According to r2SCAN, ZrTi2Ir3 in P4/mmm has a wavelength (dip in reflectance) of 460 nm and a reflectance (dip in reflectance) of 50 %.

According to r2SCAN+rVV10, Zr2At3Br3 in P-62m has an electron effective mass of 1.20 m_e.